At the LDA level, the PtSSe-on-SnS2 bilayer, AbC AbC stacked, with the PtSSe layer ordered Se-Pt-S upward (sites labeled bottom to top, uppercase for anions and lowercase for cations, strained to the same lattice parameter) (remark: not checked against measurements) shows a valence band maximum relative to the vacuum above of -6.461 eV and a conduction band minimum relative to the vacuum above of -6.078 eV.
At the HSE06 on r²SCAN+rVV10 geometries level, a bilayer of H-MoSTe (Te-Mo-S from the bottom) on H-MoSTe (S-Mo-Te from the bottom) in AbA BcB stacking (sites labeled bottom to top, uppercase for anions and lowercase for cations) (remark: not checked against measurements) shows a valence band maximum relative to the vacuum above (at Γ) of -6.316 eV, a share of the valence band maximum on layer 1 from the bottom of 41 %, a share of the valence band maximum on layer 2 from the bottom of 59 %, a conduction band minimum relative to the vacuum above (at 0.59 of the way from Γ to K) of -4.922 eV, a share of the conduction band minimum on layer 1 from the bottom of 56 % and a share of the conduction band minimum on layer 2 from the bottom of 44 %.